Simulation summary

RPBE at r2SCAN's lattice run on 4H-SiC in P63mc, Cl on C's site next to a vacancy of C, 4H polytype, charge +2, C1 symmetry finished: mean Cl–Si distance (defect Cl to 3 Si neighbours) = 2.262 Å